First-principles data

At the DFT-PBEsol level, GaB5Sb3As3 (#8) (remark: doubtful: it includes the strain energy of another functional's geometry) shows an energy of mixing ΔE_mix (reference states: GaB5As6 and GaB5Sb6, both in space group Cm) of 61.47 meV per atom.